With DD-PBE0 on HSE06 geometries, we obtain for the vacancy-silicon pair (V_N–Si_Al) in wurtzite aluminum nitride (P6_3mc) (charge -1, spin 1/2, about Cs symmetry, nucleus: Al with 4 N at 1.86 to 1.90 Å, 5.24 Å from the atom with the most spin, mean of 2 alike) (remark: the isotropic part lacks core polarization) a ²⁷Al isotropic hyperfine coupling constant of 28.5 MHz and a b(²⁷Al) = (A∥ − A_iso)/2 of 1.72 MHz.